First-principles data

scalar-relativistic MP2 predicts that the isolated neutral Na–P diatomic system (lowest electronic state found, relative to the separate atoms) (remark: not checked against measurements) has a pair interaction energy at an interatomic distance of 1.4 Å of 10.45 eV, a pair interaction energy at an interatomic distance of 1.5 Å of 7.773 eV, a pair interaction energy at an interatomic distance of 1.6 Å of 5.819 eV, a pair interaction energy at an interatomic distance of 1.8 Å of 2.579 eV, a pair interaction energy at an interatomic distance of 2 Å of 0.734 eV and a pair interaction energy at an interatomic distance of 2.2 Å of -0.396 eV.
scalar-relativistic LDA predicts that the isolated neutral Ag–Tl diatomic system (lowest electronic state found, relative to the separate atoms) (remark: not checked against measurements; lacks spin-orbit coupling, which matters here) has a pair interaction energy at an interatomic distance of 1.2 Å of 133.3 eV, a pair interaction energy at an interatomic distance of 1.3 Å of 87.16 eV, a pair interaction energy at an interatomic distance of 1.4 Å of 56.59 eV, a pair interaction energy at an interatomic distance of 1.5 Å of 36.19 eV, a pair interaction energy at an interatomic distance of 1.6 Å of 22.53 eV and a pair interaction energy at an interatomic distance of 1.8 Å of 7.636 eV.
scalar-relativistic CCSD(T) gives the isolated neutral O–Cs diatomic system (lowest electronic state found, relative to the separate atoms) (remark: not checked against measurements) a pair interaction energy at an interatomic distance of 0.5 Å of 871.9 eV, a pair interaction energy at an interatomic distance of 0.6 Å of 499.6 eV, a pair interaction energy at an interatomic distance of 0.7 Å of 305.7 eV, a pair interaction energy at an interatomic distance of 0.8 Å of 192.5 eV, a pair interaction energy at an interatomic distance of 0.9 Å of 119.2 eV and a pair interaction energy at an interatomic distance of 1 Å of 71.84 eV.
scalar-relativistic MP2 gives the isolated neutral Ne–La diatomic system (lowest electronic state found, relative to the separate atoms) (remark: not checked against measurements) a pair interaction energy at an interatomic distance of 0.5 Å of 1056.1 eV, a pair interaction energy at an interatomic distance of 0.6 Å of 619.9 eV, a pair interaction energy at an interatomic distance of 0.7 Å of 378.4 eV, a pair interaction energy at an interatomic distance of 0.8 Å of 229.2 eV, a pair interaction energy at an interatomic distance of 0.9 Å of 140.7 eV and a pair interaction energy at an interatomic distance of 1 Å of 89.12 eV.